Computed values

Ba2SbSnP [P2_1/m]; DFT (LDA); cell volume per atom 35.5 Å³ per atom
Nb2Au [P4/nmm]; DFT-PBEsol; cell volume per atom 17.4 Å³ per atom